compound  space group  system  functional  remark  electron work function [eV]
NbNiGe (100) surface  Pnma  6.2 Å film  vdW-DF3-opt1  -  4.91
Ca3ZrPd4  P4/mmm  (110) surface, 9.6 Å film  HISS  -  3.18
HfTaSi  P4/nmm  (100) surface, 5.7 Å film  PBEsol  -  4.16
Mn4GaAl  -  (100) film, about 8 Å thick ({110} on the underlying tetragonal axes), with In for the outermost Al  PBEsol  doubtful  4.66
TiNiAs (001) surface  Pnma  10.6 Å film  PBEsol  -  3.92
Sr<sub>2</sub>AuIn<sub>3</sub> (010) surface  Cm  7.3 Å film  r²SCAN+SOC  -  3.57
Mo<sub>2</sub>CoNiSi<sub>2</sub> (11-20) surface  R3m  7.7 Å film  HSE06  -  4.54
ZrTiZnGa (100) surface  I-4m2  4.1 Å film  r²SCAN+D3(BJ)-ATM  -  3.75